Formula, System, Functional, Remark, (+/0) charge transition level below the CBM [eV], (0/−) charge transition level below the CBM [eV], (+/0) charge transition level above the VBM [eV], (0/−) charge transition level above the VBM [eV]
single N-for-O substitution in amorphous-phase InGaZnO4, "O site originally coordinated by three Zn (1.92, 1.95, 2.22 Å) and one In (2.09 Å)", HISS, "a learned potential made the glass; not checked against measurements, and a related check on crystals missed; a single hole may be bound too weakly; one site in one model", 1.48, 0.82, 1.98, 2.64